Computed values

Within r²SCAN, an H atom (of a hydroxyl; nearest O at 0.973 and 2.20 Å; its O has In at 2.12 Å (which has 5 O), Zn at 2.17 Å (5 O), In at 2.37 Å (6 O)) at interstitial H (charge +1; as a hydroxyl; nearest metals Ga at 2.6 Å, Zn at 2.7 Å, In at 2.7 Å, In at 3.0 Å and In at 3.0 Å) in InGaZnO₄ (amorphous, quench rate = 270 K/ps) (remark: such values missed their lab check, which had only other elements; a learned potential made the glass; includes a lasting rearrangement of the glass) is found to have a ²H quadrupole coupling constant C_Q of 0.273 MHz and a ηQ of 0.02.
Within LAK on r2SCAN geometries, an H atom (of a hydroxyl; nearest O at 0.975 and 2.07 Å; its O has Zn at 2.05 Å (which has 4 O), Zn at 2.06 Å (3 O), Zn at 2.22 Å (4 O)) at an O vacancy holding two H (charge +2; as one H on metal and a hydroxyl; the missing O was bonded to 4 Zn; nearest metals Zn at 2.1 Å, Zn at 2.2 Å, Zn at 2.3 Å, Zn at 2.8 Å and Zn at 3.7 Å) in amorphous GaZnO_x (Ga/Zn = 1/5) (remark: such values missed their lab check, which had only other elements; a learned potential made the glass) is found to have a ²H quadrupole coupling constant C_Q of 0.267 MHz and a ηQ of 0.03.
An H atom (of a hydroxyl; nearest O at 0.995 and 1.82 Å; its O has In at 2.23 Å (which has 5 O), In at 2.26 Å (6 O), In at 2.31 Å (5 O)) at interstitial H (charge +1; as a hydroxyl; nearest metals In at 2.6 Å, In at 2.6 Å, In at 2.7 Å, Ga at 2.8 Å and In at 3.0 Å) in amorphous In-Ga-Zn-O (In:Ga:Zn = 4:2:3) was studied in LAK on r2SCAN geometries (remark: such values missed their lab check, which had only other elements; a learned potential made the glass), where its ²H quadrupole coupling constant C_Q equals 0.206 MHz and its ηQ equals 0.06.